Simulation summary

formula & space group & system & theory & result \\
\hline
InGaN2 & R3m & +1% uniaxial strain along [0001] & GGA-PBEsol & energy relative to the unstrained cell 1.073 meV/atom; uniaxial stress, positive in tension 2.756 GPa \\
GaAlSb2 & P3m1 & -1.5% uniaxial strain along [11-20] & GGA-PBEsol & energy relative to the unstrained cell 1.773 meV/atom; uniaxial stress, positive in tension -1.279 GPa \\
epsilon-Ti$_2$N & - & +0.5% biaxial strain in the (001) plane & GFN1-xTB (tight binding) & energy relative to the unstrained cell 0.743 meV/atom; mean in-plane stress, positive in tension 1.343 GPa \\
LaYS$_3$ & P3m1 & +3.6% uniaxial strain along [0001], other dimensions held & GGA-PBE & energy relative to the unstrained cell 6.158 meV/atom; uniaxial stress, positive in tension 2.189 GPa \\
ε-Cu$_3$Sn & Pmmn & +3.6% biaxial strain in the (001) plane & SevenNet-l3i5 (machine-learned potential) & energy relative to the unstrained cell 9.659 meV/atom; mean in-plane stress, positive in tension 2.878 GPa \\
BiSbAs$_2$O$_{10}$ & P$\bar{1}$ & -1% biaxial strain in the (100) plane & MACE-MPA-0 (machine-learned potential) & energy relative to the unstrained cell 1.174 meV/atom; mean in-plane stress, positive in tension -1.288 GPa \\
MoO$_3$ & - & ultrathin sheet, +1% uniaxial strain in its plane, at right angles to a shortest lattice vector, other dimensions held & MACE-MPA-0 (machine-learned potential) & energy relative to the unstrained cell 0.314 meV/atom; uniaxial stress, positive in tension 0.523 N/m \\
Ge5Sn3 & P3m1 & -3% biaxial strain in the (11-20) plane & PET-OMat-S (machine-learned potential) & energy relative to the unstrained cell 16.65 meV/atom; mean in-plane stress, positive in tension -3.182 GPa \\
Pd$_7$Ga$_3$ & C2/m & -3% biaxial strain in the (001) plane, other dimensions held & GGA-PBE & energy relative to the unstrained cell 33.34 meV/atom; mean in-plane stress, positive in tension -12.88 GPa \\
2H delafossite CuGaO$_2$ & - & +3% biaxial strain in the (0001) plane, other dimensions held & GGA-PBEsol & energy relative to the unstrained cell 19.61 meV/atom; mean in-plane stress, positive in tension 8.829 GPa \\
YNbO$_4$ & P2/c & -1% biaxial strain in the (010) plane & SevenNet-l3i5 (machine-learned potential) & energy relative to the unstrained cell 2.327 meV/atom; mean in-plane stress, positive in tension -2.993 GPa \\
orthorhombic La$_2$TiO$_5$ & - & +1.6% uniaxial strain along [100] & PET-OMat-S+D3(BJ) (machine-learned potential) & energy relative to the unstrained cell 1.367 meV/atom; uniaxial stress, positive in tension 1.792 GPa \\
CdZnO$_2$ & Cm & +1% uniaxial strain along [010], other dimensions held & GGA-PBE & energy relative to the unstrained cell 0.601 meV/atom; uniaxial stress, positive in tension 1.533 GPa \\
RuCoPdNi & Pmmm & +3% biaxial strain in the (001) plane & PET-OMat-S (machine-learned potential) & energy relative to the unstrained cell 17.35 meV/atom; mean in-plane stress, positive in tension 6.739 GPa \\
TiTaNbCo$_9$ & P4mm & +2.4% biaxial strain in the (001) plane & PET-OMAD-S (machine-learned potential) & energy relative to the unstrained cell 12.82 meV/atom; mean in-plane stress, positive in tension 7.549 GPa \\
CdZnSSe & Pmm2 & +3.6% uniaxial strain along [010] & Stillinger-Weber (force field) & energy relative to the unstrained cell 9.247 meV/atom; uniaxial stress, positive in tension 3.448 GPa \\
LiScS2 & R-3m & -3% biaxial strain in the (0001) plane & GGA-PBE & energy relative to the unstrained cell 16.35 meV/atom; mean in-plane stress, positive in tension -5.060 GPa \\
CoAl & P2$_1$3 & +0.5% uniaxial strain along [001] & SevenNet-l3i5 (machine-learned potential) & energy relative to the unstrained cell 0.176 meV/atom; uniaxial stress, positive in tension 0.921 GPa \\
GeSiO$_4$ & Cmmm & +3% uniaxial strain along [010] & PET-OMat-S (machine-learned potential) & energy relative to the unstrained cell 9.600 meV/atom; uniaxial stress, positive in tension 11.09 GPa \\
InGaNAs & P3m1 & +2.4% uniaxial strain along [0001], other dimensions held & PET-OMAD-S (machine-learned potential) & energy relative to the unstrained cell 5.671 meV/atom; uniaxial stress, positive in tension 3.832 GPa \\
HfWTe$_8$ & P422 & -2.25% biaxial strain in the (001) plane, other dimensions held & MACE-MPA-0 (machine-learned potential) & energy relative to the unstrained cell 10.30 meV/atom; mean in-plane stress, positive in tension -2.596 GPa \\
Cu$_2$CdSnO$_4$ & P$\bar{3}$m1 & +3.6% biaxial strain in the (0001) plane & PET-OMat-S (machine-learned potential) & energy relative to the unstrained cell 14.09 meV/atom; mean in-plane stress, positive in tension 3.985 GPa \\
RbKSn$_2$O$_3$ & R$\bar{3}$m & -0.5% biaxial strain in the (0001) plane & GGA-PBE & energy relative to the unstrained cell 0.344 meV/atom; mean in-plane stress, positive in tension -0.466 GPa \\
antifluorite Li$_2$Te & - & +0.75% uniaxial strain along [001] & PET-MAD-S 1.6 (machine-learned potential) & energy relative to the unstrained cell 0.181 meV/atom; uniaxial stress, positive in tension 0.316 GPa \\